Computed values

amorphous In-Zn oxide (In:Zn = 1:5), metal atom (of those within 4 Å) whose 1s level changes most at interstitial H (charge +1) by HSE06 ΔSCF on r2SCAN geometries (remark: not checked against measurements; a learned potential made the glass; without the cell's charged background, about 0.2 eV higher per unit of positive charge; some sites include a lasting rearrangement of the glass) -> core-level Zn 2p binding-energy shift (relative to its element's mean in the defect-free film, mean over 25 sites where that is Zn) 0.20 eV, core-level Zn 2p binding-energy shift (relative to its element's mean in the defect-free film, lowest of 25 sites where that is Zn) -0.38 eV, core-level Zn 2p binding-energy shift (relative to its element's mean in the defect-free film, highest of 25 sites where that is Zn) 0.92 eV, core-level Zn 2p binding-energy shift (relative to its element's mean in the defect-free film, mean over the 3 sites where it's bonded to 3 O) 0.64 eV, core-level Zn 2p binding-energy shift (relative to its element's mean in the defect-free film, mean over the 21 sites where it's bonded to 4 O) 0.15 eV
the gas-phase oxidative addition RhCl3 + PH3 → RhH(PH2)Cl3 by ωB97M-V//ωB97X-D3(BJ) (remark: this method missed its lab check on activation energies; a ground state's spin is unsure; spin-contaminated; a lower saddle may exist) -> activation enthalpy at 298 K (from separated reactants, singlet path) -14.6 kJ/mol
a-GaZnO (Ga:Zn = 1:2), 84 O atoms, defect-free, quenched sample 5 by DFT-r2SCAN (remark: not checked against measurements; a learned potential made the glass) -> standard deviation over atoms of the initial-state O 1s shift 0.37 eV, lowest initial-state O 1s binding-energy shift (relative to their mean) -1.02 eV, highest initial-state O 1s binding-energy shift (relative to their mean) 0.82 eV
HfO2/SiO2 on strained Si0.75Ge0.25(001) with the in-plane lattice constant of Si, O vacancy with added 2 F (charge 0; 0.2 Å into the Si0.75Ge0.25 from the Si0.75Ge0.25/SiO2 interface at the channel's upper face; nearest its centre are Si at 1.0 Å, F at 1.4 Å and O at 1.7 Å) in a stack by PBEsol on HSE06 geometries (remark: atoms' shifts narrowly missed their lab check; one small model of the interface; the alloy is an ordered stand-in) -> initial-state Si 2p binding-energy shift caused by the defect (one atom 4.4 Å from the defect's centre) -0.05 eV, initial-state O 1s binding-energy shift caused by the defect (one atom 4.7 Å from the defect's centre) -0.32 eV, initial-state Si 2p binding-energy shift caused by the defect (one atom 4.7 Å from the defect's centre) 0.09 eV, initial-state Si 2p binding-energy shift caused by the defect (one atom 5.0 Å from the defect's centre) -0.02 eV, initial-state Si 2p binding-energy shift caused by the defect (one atom 5.1 Å from the defect's centre) -0.10 eV, initial-state Si 2p binding-energy shift caused by the defect (one atom 5.2 Å from the defect's centre) -0.06 eV
substitutional Rh at the Co site 4.3 Å below the Co/Si-terminated CoSi(100) surface by r2SCAN+rVV10 on rescaled rev-vdW-DF2 geometries (remark: the same calculation in rev-vdW-DF2 missed its lab check on pure metals; the slab may have a lower magnetic state; the clean slab may be magnetic) -> substitution energy (Rh taken from solid Rh, Co returned to ferromagnetic solid Co) -0.20 eV
1L MoS2 covered by amorphous SiO2, Mo atom (bonded to 5 S at 2.35 to 2.39 Å; 2.3 Å from the defect's centre; 3.0 Å into the monolayer MoS2 from the other interface) at an S vacancy (charge 0; 1.5 Å into the monolayer MoS2 from the interface) in a stack by HSE06 ΔSCF on HSE06+D3(BJ) geometries (remark: atoms' shifts narrowly missed their lab check; one small model of the interface; includes a wider rearrangement of the stack; atoms move off their sites) -> core-level Mo 3d binding-energy shift (relative to the same atom without the defect) -0.11 eV
zinc-blende gallium(III) phosphide, Ru-on-Ga substitution (Ru_Ga), charge -1, spin 1, about C3v symmetry, nucleus: Ga with 4 P at 2.34 to 2.37 Å, 3.85 Å from the atom with the most spin, mean of 6 alike by DD-PBE0 on HSE06 geometries (remark: the ground state is unsure) -> net spin on the atom (in its Voronoi cell) 0.030 electrons
magnesia (space group Fm-3m), lattice Mg atom given an initial recoil energy, bonded to 6 O, 184-atom cell at 0 K, kicked along [-1 0.09 0.76], 37° from pointing at a bonded neighbour, on a line that passes 0.5 Å from the Mg atom 2.9 Å ahead by r2SCAN molecular dynamics -> greatest kinetic energy of any other atom (after a recoil of 42.8 eV) 20.5 eV, greatest kinetic energy of any other atom (after a recoil of 51.4 eV) 27.1 eV, greatest kinetic energy of any other atom (after a recoil of 61.6 eV) 35.3 eV, greatest kinetic energy of any other atom (after a recoil of 67.5 eV) 39.8 eV, greatest kinetic energy of any other atom (after a recoil of 74 eV) 44.9 eV